{"formula": "NaAsF6", "sg": "Pn-3", "xc": "r2SCAN", "ε∞": 1.82}